Computed values

| compound | symmetry | functional | shear modulus of elasticity [GPa] | modulus of elasticity in tension [GPa] |
|---|---|---|---|---|
| Mn3Ga2C | P4132 | r²SCAN | 85 | 210 |
| monoclinic TaTiCrO6 | Pc, monoclinic | r2SCAN+U | 107 | 276 |
| hexagonal Ti36CaSi17N18 | P-6m2, hexagonal | r²SCAN | 119 | 294 |
| Mg2Sn3O8 | P4332 | r²SCAN | 53 | 136 |
| Ag2ZrO3 | C2/m | r²SCAN | 22 | 63 |
| AgRhTe4 | Cmcm | r2SCAN+rVV10 | 16 | 45 |
| orthorhombic CrLiSiO4 | Pnma, orthorhombic | r2SCAN+U | 96 | 236 |
| orthorhombic Sn5Sr3 | Cmcm, orthorhombic | r²SCAN | 21 | 52 |
| Ti3TaC4 | R-3m | r²SCAN | 212 | 508 |
| γ-InSe | R3m | r²SCAN | 12 | 29 |
| orthorhombic InZr | Cmcm, orthorhombic | GGA-PBEsol | 42 | 111 |
| monoclinic RhLiP2O7 | P21, monoclinic | r2SCAN+D4 | 52 | 129 |
| orthorhombic Al2In4O9 | Cmcm, orthorhombic | r²SCAN | 84 | 220 |
| orthorhombic ReMgB4 | Pbam, orthorhombic | r²SCAN | 148 | 364 |
| monoclinic MoSc2O6 | P2/c, monoclinic | r²SCAN | 75 | 198 |
| Ta3Ru8Al3Sn2 | Pm-3m | r²SCAN | 134 | 341 |